DFT results

compound	case	method	remark	result
V substituting for Ti in amorphous Ti47N33O20	site average	r²SCAN	not checked against measurements; a learned potential made the glass; sites were chosen for an easy hop of the host's atom	impurity–vacancy binding energy with a neighboring V_Ti (positive values mean attraction) -0.09 eV; Em into a neighbouring V_Ti 0.87 eV; Q − Q_self for the vacancy hop, with Ti as the self-diffusing atom (barrier difference less binding) 0.04 eV
Sb substituting for Ti in amorphous TiSi	site average	PBEsol on r2SCAN geometries	not checked against measurements; a learned potential made the glass; some hops differ from the host atom's; sites were chosen for an easy hop of the host's atom	impurity–vacancy binding energy with a neighboring V_Ti (positive values mean attraction) -0.09 eV
Zn on Ti's site in amorphous TiSi	mean over sites	RPBE on r2SCAN geometries	not checked against measurements; a learned potential made the glass; some hops differ from the host atom's; only 1 site gave a value; sites were chosen for an easy hop of the host's atom	impurity–vacancy binding energy with a neighboring V_Ti (positive values mean attraction) -0.25 eV; Q − Q_self for the vacancy hop, with Ti as the self-diffusing atom (barrier difference less binding) -0.32 eV